Computed values

Task: estimate the r2SCAN meta-GGA result for Ca on Ga's site next to Si on Ga's site in wurtzite GaN (P63mc) (charge 0, C1 symmetry).
Answer: mean distance from Si to 2 N neighbours (for the defect's Si) 1.746 Å and net spin moment 0 μB